Calculations on orthorhombic MgAs₂O₅ [#63] with SCAN (remark: doubtful: it includes the strain energy of another functional's geometry) yield a formation enthalpy of -1.61 eV/atom.
With DFT (PBE), we obtain for tetragonal La₇Co₂Ag [#127] a formation enthalpy of -0.13 eV/atom.
With SevenNet-l3i5 (machine-learned potential), we obtain for rhombohedral ordered MgS₀.₂Te₀.₈ [#160] a formation enthalpy of -0.95 eV/atom.
Calculations on cubic GaSb [#225] with PET-OMat-S (machine-learned potential) yield a formation enthalpy of 0.07 eV/atom. In the lab, GaSb (F-43m) shows a formation enthalpy of -41.8 kJ/mol, or -0.217 eV/atom (298 K).
With SevenNet-0 (machine-learned potential), we obtain for monoclinic Y₄PO₄Cl [#12] a formation enthalpy of -2.96 eV/atom.
Calculations on hexagonal Ca₂PBr [#187] with DFT-LDA yield a formation enthalpy of -1.50 eV/atom.
With DFT (PBEsol), we obtain for hexagonal HfZr₅N₆ [#187] a formation enthalpy of -1.93 eV/atom.
With WC, we obtain for orthorhombic AlB₅N₃P₃ [#38] (remark: doubtful: it includes the strain energy of another functional's geometry) a formation enthalpy of -0.26 eV/atom.
Calculations on tetragonal Ba₂TiSnSe₆ [#123] with RPBE (remark: doubtful: it includes the strain energy of another functional's geometry) yield a formation enthalpy of -1.01 eV/atom.
Calculations on monoclinic SnGeSi₄ [#8] with MACE-MPA-0 (machine-learned potential) yield a formation enthalpy of 0.15 eV/atom.
With DFT-LDA, we obtain for cubic ordered Sn₀.₅Ge₀.₅O₂ [#216] a formation enthalpy of -1.51 eV/atom.
Calculations on MgCdAlGa3O8 [R3m] with MACE-MPA-0 (machine-learned potential) yield a formation enthalpy of -2.23 eV/atom.